Simulation summary

encounter complex for gas-phase conversion of SiF2(CH3)2 and Al(CH3)3 into SiF(CH3)3 and Al(CH3)2F by ligand exchange, S = 0
functional: r2SCAN-D4//ωB97X-D3(BJ)
remark: not checked against measurements
enthalpy minus the summed enthalpies of the isolated reactants, all at 298 K: -42.0 kJ/mol

Mo2C (Pbcn), ζ-Fe2N-type structure, axes a < c < b, in shear on (010) along [001], other stresses relaxed
functional: DFT-r2SCAN
remark: past the first instability in r2SCAN
τ_true at shear strain γ = 21%: 19.8 GPa
τ_true at shear strain γ = 21.9%: 19.8 GPa

α-cristobalite SiO2(101) slab with 4.9 single Si–OH groups per square nanometer of surface, reaction O-ZrCl(OH)2* + H2O → O-Zr(OH)3* + HCl (co-reactant's ligand exchange; following O-H* + ZrCl4 → O-ZrCl3* + HCl and then O-ZrCl3* + H2O → O-ZrCl2(OH)* + HCl and then O-ZrCl2(OH)* + H2O → O-ZrCl(OH)2* + HCl; the grafted Zr is bonded to one O and one OH of the surface), slab area 1.63 nm² per cell
functional: r2SCAN+rVV10
product bond length r(Zr–O) for the newly formed bond: 1.92 angstrom

one Br atom on free-standing graphene with a divacancy whose 4 rim atoms each carry one H
functional: transition-state theory on HSE06-D3(BJ) on r2SCAN+rVV10 geometries
remark: not checked against measurements; the atom probably desorbs more easily than it passes; rough, by a factor of ten or more; no tunnelling
decimal logarithm of the 25 °C crossing rate in s⁻¹ over the through-sheet barrier from the as-landed state: -66.8
decimal logarithm of the 400 °C crossing rate in s⁻¹ over the through-sheet barrier from the as-landed state: -23.2

H_i in the interfacial region of Si2N2O on Si(001), d = 0.1 Å from interface 2 into a-Si2N2O, bonding: 1 N (q = +1), 1 Si (q = -1)
functional: HISS
remark: one site in one model; a metastable level in HSE06; its depth differs with its charge; the same calculation in HSE06 missed its lab check
0/-1 CTL with respect to the VBM of Si: 0.75 eV

solid Fe(C7H8BO2)(C5H5) (C7H8BO2 has SMILES c1cc[c-](B2OCCO2)c1), molecular crystal, P212121, Z = 4 (primitive cell)
functional: rev-vdW-DF2
mean Fe–C bond distance: 2.037 angstrom
nearest B–H distance between neighboring molecules: 2.82 angstrom
nearest C–H distance between neighboring molecules: 2.69 angstrom
shortest H···H contact between neighboring molecules: 2.13 angstrom
nearest Fe–C distance between neighboring molecules: 4.31 angstrom

intermediate in the aqueous oxidation of the Ge-Ge bond of Ge(GeH3)2(OH)-GeH3 (a cluster model of germanium) by H2O2 with F⁻, 3 further explicit waters, etchant at 1 mol/L, its parts already together, multistep oxidation; at this point: adduct
functional: ωB97M-V/SMD//B3LYP-D4
Ge-Ge Wiberg bond order (bond to the leaving group): 0.95
partial charge on the central Ge from IAO population analysis: 0.46 e
IAO charge on the leaving Ge: 0.26 e

a shorted capacitor of polar (Pca21) Hf0.5Zr0.5O2 (001) between N-ended TiN(111) electrodes, 8 cation planes thick, ordered alloy, rock-salt TiN strained to fit the film, abrupt single-domain model, polarization counted from cubic fluorite, with 1/2 H added for each outermost cation at its top interface, polarized away from the top interface, at the interface that the polarization points away from
functional: r2SCAN+rVV10
remark: not checked against measurements; an electrode reconstructed; the film reconstructed here
interfacial separation (outermost film cations to first electrode plane): 3.65 angstrom
buckling Δz of the first electrode plane: 0.24 angstrom
area-normalized Bader charge of the adjacent half-electrode: 1.30 e/nm²
avg. Bader charge, outermost film H: 0.46 e
avg. Bader charge, outermost film O: -1.28 e
Δz_max of the film's H beyond its outermost cations: 2.76 angstrom

amorphous GeS2, one Xe atom
functional: r2SCAN+rVV10
remark: not checked against measurements; a learned potential made the glass
dissolution energy at the most favourable site (referenced to the free gas, negative for binding, 5-cell median): -0.17 eV
energy of solution from the free gas into the most stable site, zero-point energy included (negative if bound, median of 5 simulation cells): -0.16 eV

amorphous InGaO_x (In/Ga = 1/2), O atom (bonded to 1 In and 2 Ga; 3.28 Å from the defect) at an O vacancy holding two H (charge 0; as two H on metals; the missing O was bonded to 3 Ga; nearest metals Ga at 1.9 Å, Ga at 2.3 Å, Ga at 2.7 Å, Ga at 3.0 Å and Ga at 3.3 Å)
functional: LAK on r2SCAN geometries
remark: such values missed their lab check; a learned potential made the glass; includes a lasting rearrangement of the glass
C_Q(¹⁷O): 6.05 MHz

amorphous Al2O3 between Mo(110) electrodes with 6.2 more O per nm², O atom (bonded to 2 Al at 1.72 to 1.86 Å and 1 La at 2.29 Å; bonded to the added La; 3.5 Å into the amorphous Al2O3 from the electrode's outer plane) at La on Al's site (2.4 Å into the amorphous Al2O3 from the electrode's outer plane) in a stack
functional: DFT-r2SCAN
remark: one small model of the interface; the stack has a lower, rebuilt form
Bader partial charge q of oxygen (ground state): -1.61 e
change in the atom's electron count on creating its core hole, for bands within about 1 eV of the Fermi level: 0.00

reaction Al(CH3CH(CH2)CH3)2(Cp)* → Al(CH3CH(CH2)CH3)(Cp)* + CH3CH(CH2)CH3* on Al-terminated D023-ZrAl3(110)
functional: RPBE//rev-vdW-DF2
remark: the top lies below the separated reactants or products
apparent activation energy relative to the gas-phase reactant: 0.53 eV

homogeneous gas reaction Al(C2H5)3 + Br → Al(C2H4)(C2H5)2 + HBr (abstraction by Br)
functional: transition-state theory with Eckart tunneling on ωB97M-V//ωB97X-D3(BJ)
remark: overstated, as the saddle lies below the reactants; the pair may be trapped as a complex
log₁₀ reaction probability per collision (100 °C, high-pressure limit): -3.7
log₁₀ reaction probability per collision (200 °C, high-pressure limit): -3.6
log₁₀ reaction probability per collision (300 °C, high-pressure limit): -3.5
log₁₀ reaction probability per collision (400 °C, high-pressure limit): -3.4

Al2AsSb (P-4m2), calcium substituting for aluminum (Ca(Al)), ordered phase of the alloy
functional: DFT-HSE06
remark: not converged with the cell's size; a lower state may be missing; not checked against measurements
emission FWHM at 300 K for electron capture in charge state 0: 0.28 eV

β-Ga2O3 (C2/m), Ti on Ga's site next to a vacancy of Ga, charge +1, spin 1/2, on the Ga site with 4 O at a mean 1.84 Å and the Ga site with 4 O at a mean 1.84 Å, about C2 symmetry, nucleus: O with 4 Ga at 1.88 to 2.10 Å, 2.79 Å from the atom with the most spin, mean of 2 alike
functional: PBEsol on HSE06 geometries
remark: the ground state is unsure; may be spin-contaminated
isotropic ¹⁷O HFCC: -0.89 MHz
¹⁷O anisotropic HFCC A_aniso (A∥ = A_iso + 2A_aniso): -6.92 MHz
eQV_zz/h at the ¹⁷O nucleus: -2.15 MHz
net spin within the atom's Voronoi cell: 0.040 electrons

reaction in which Br2 in water oxidizes the indium–antimony bond of the InSb model cluster In(OH)2(H2O)-SbH2, 3 extra explicit H2O, [etchant] = 1 M, multistep oxidation pathway
functional: ωB97M-V/C-PCM//B3LYP-D4
remark: this method missed its lab check; no saddle was found, so a constrained structure stands in for it; includes the metal's uptake of water; the metal may hold too few waters
free energy of TS1 with respect to the isolated reactants, Sb-Br bond formation plus Br-Br rupture, 25 °C: 2.7 kJ/mol

a bilayer of SnSSe (S-Sn-Se from the bottom) on GaSe midway between AbbA BcA and AbbA CaB stacking, sites lettered from the bottom, anions in capitals, strained to a common lattice
functional: r2SCAN+rVV10
remark: not checked against measurements
total energy with respect to AbbA BcA stacking: 19.03 meV per unit cell
interlayer separation measured between the facing planes of atoms: 3.285 angstrom
potential step ΔV (upper minus lower vacuum): 240.7 mV

the gas-phase protolysis RuOF3I + HI → RuOF2I2 + HF
functional: ωB97X-D3(BJ)
entropy of activation at 298 K and 1 bar (singlet pathway, from separated reactants): -152.5 J/(mol K)
ZPVE term in the enthalpy barrier for the singlet channel with respect to infinitely separated reactants: -0.8 kJ/mol

cadmium sulphide (F-43m), stretched along [100], otherwise unconstrained
functional: DFT-PBEsol
true tensile stress at 15% strain: 6.34 GPa
true tensile stress at 17.5% strain: 7.78 GPa
true tensile stress at 20% strain: 9.31 GPa
true tensile stress at 22.5% strain: 10.9 GPa

Cl-for-OH exchanged GaN(10-10) at 6.1 per nm², with one OH on each top Ga and one H on each top N before the exchange, 0.99 nm^2 surface supercell
functional: rev-vdW-DF2//r2SCAN+rVV10
shift of the vacuum level from the unmodified surface, relative to the potential deep in the slab: 1.18 eV

InF3 (01-12), ligand transfer F* + AlCl(CH3)2 → Cl* + AlF(CH3)2, which hands Cl to a top In atom (originally bonded to 6 F; already with 1 Cl in place of as many F), 1.17 nm^2 surface supercell
functional: r2SCAN+rVV10
zero-point correction to the adsorption energy before reaction: 0.02 eV

amorphous InGaO_x (In/Ga = 1/1), Ga atom (neighbours O at 1.84, 1.89, 1.91 and 2.24 Å; H at 1.66 Å; nearest metal Ga at 2.98 Å; 1.66 Å from the defect) at an O vacancy holding one H (charge +1; as H on metal; the missing O was bonded to 2 In and 1 Ga; nearest metals Ga at 1.7 Å, In at 2.2 Å, In at 2.3 Å, In at 3.6 Å and In at 3.7 Å)
functional: LAK on r2SCAN geometries
remark: such values missed their lab check; a learned potential made the glass
⁷¹Ga C_Q: -16.6 MHz
η_Q: 0.74

gallium phosphide, magnesium–cadmium defect pair (Mg(Ga)–Cd(Ga)), charge -1, spin 1/2, about Cs symmetry, nucleus: Mg with 4 P at 2.45 to 2.49 Å, part of the defect, 2.49 Å from the atom with the most spin
functional: PBEsol on HSE06 geometries
²⁵Mg quadrupolar coupling constant C_Q: 4.53 MHz
net spin within the atom's Voronoi cell: 0.024 electrons

reaction in water in which H2O2, acting with NH3, oxidizes the Ge–Si bond of Ge(SiH3)2(OH)-SiH3 (a molecular model of SiGe), nonconcerted oxidation, 3 additional explicit H₂O, 1 M preformed etchant complex
functional: ωB97M-V/SMD//B3LYP-D4
remark: this method missed its lab check
relative electronic energy of the pre-reactive complex (separated reactants set to zero): -39.5 kJ/mol
electronic energy of TS1 (Si–O bond formation and H transfer) relative to the separated reactants: -15.8 kJ/mol
electronic energy of the intact-bond intermediate relative to the reactant asymptote: -34.0 kJ/mol
electronic energy of the second transition state relative to the separated reactants (Ge-O forms, Ge-Si breaks and O-O breaks): -14.4 kJ/mol
electronic energy of the post-reaction complex with respect to the separated reactants: -487.7 kJ/mol

gaseous Rh(OOH)Cl2
functional: ωB97M-V//ωB97X-D3(BJ)
remark: a ground state's spin is unsure
ground-state spin multiplicity: 1

CF(ads) → C(ads) + F(ads) on Ru(0001) covered with 5.9 I atoms nm⁻², cell cross-section 1.02 nm^2
functional: optB88-vdW//rev-vdW-DF2
remark: not checked against measurements
reaction energy for separately adsorbed reactants and products: -0.20 eV

Si0.5Ge0.5(100)-(2×1) with one H per dimer atom and 4.9 Cl per nm² substituted for H, recoil ejection of GeCl from the surface, kick along the outward normal to the group GeCl as a whole, which has 2 Ge-Si and 1 Ge-Ge bonds to the surface and whose Ge lies 2.10 Å below the highest atom, 1.22 nm² cell at 0 K
functional: DFT-r2SCAN
mean Ge–Si anchoring bond length, pre-kick: 2.44 angstrom
length of its Ge-Ge bond to the surface (before the kick): 2.44 Å
initial Ge-Cl bond length within the group: 2.17 angstrom
summed Bader atomic charges of the moiety before the momentum kick: -0.23 e

α-aluminum oxide (R-3c), copper substituting for aluminum (Cu(Al)), net spin moment: 2 μB for charge 0, 1 μB for charge -1
functional: HSE06 + one-dimensional multiphonon theory
remark: other routes probably dominate; such values missed their lab check badly, and real capture can be far faster
direct nonradiative multiphonon hole capture cross section at T = 300 K, initial charge state -1: 1.8e-20 cm²
direct nonradiative multiphonon hole capture cross section at T = 150 K, initial charge state -1: 2e-20 cm²
direct nonradiative multiphonon hole capture cross section at T = 450 K, initial charge state -1: 2.9e-20 cm²
direct multiphonon hole capture coefficient at 300 K for the defect in charge state -1: 1.4e-13 cm³/s
activation energy of the hole capture cross section near 300 K for charge state -1: 0.02 eV

wurtzite AlN with B on 12.5% of the cation sites and Gd on 12.5% of the cation sites, stress-free, one quasi-random Al36B6Gd6N48 cell, lowest unconstrained path found for polarization reversal in 48 formula units
functional: HSE06 on r2SCAN+rVV10 geometries
remark: 4f levels left out
calculated band gap E_g (at the transition state): 3.55 eV

gaseous ZnMe2(OMe2), name: (dimethyl ether)dimethylzinc
functional: G0W0@ωB97X-D3(BJ)//ωB97X-D3(BJ)
binding energy of occupied level 1 counted down from the HOMO, degenerate levels counted once: 8.9 eV

aluminum antimonide, manganese substituting for aluminum (Mn(Al)), defect conc. 1E20/cm3, q = -1, 5 unpaired e⁻, excl. free-carrier scattering
functional: PBEsol (partly with r2SCAN force constants) + T-matrix and Boltzmann transport
remark: the same calculation in r2SCAN missed its lab check on dopants that give free carriers; leaves out scattering by the defect's spin or reorientation
average phonon-defect relaxation rate 1/τ at 0.5 THz, mass mismatch only: 0.0046 ns⁻¹
average phonon-defect relaxation rate 1/τ at 1 THz, mass mismatch only: 0.11 ns⁻¹
average phonon-defect relaxation rate 1/τ at 1.5 THz, mass mismatch only: 2.0 ns⁻¹
average phonon-defect relaxation rate 1/τ at 2 THz, mass mismatch only: 4.3 ns⁻¹
average phonon-defect relaxation rate 1/τ at 3 THz, mass mismatch only: 1.2 ns⁻¹

otherwise clean InP(111)A-2×2, reaction H* + H* → H2(g) (recombinative desorption) at two bonded surface atoms (In-H and P-H), 1.80 nm² cell
functional: r2SCAN+rVV10
TS distance between the two H atoms that become bonded: 1.21 angstrom
d(In–H) at the TS (bond cleaved): 1.90 angstrom
d(P–H) at the TS (bond cleaved): 1.65 angstrom
lower bound on ν‡ (imaginary mode, absolute value): 1270 cm^-1